r²SCAN run on calcium cerium oxide (CaCeO3) [Pnma] finished: ΔHf = -3.4 eV per atom
GGA-PBE run on cobalt niobium fluoride (CoNbF6) [Fm-3m] finished: cell volume per atom = 16 A^3/atom